atomic I adsorbed on Ru/Si-terminated CsCl-type RuSi(110) precovered with 14.4 Si per nm², slab area 0.97 × 10⁻¹⁴ cm² per cell by rev-vdW-DF2 (remark: the surface itself rearranges) => nearest-neighbour I_ads–Si_surf distance 2.52 angstrom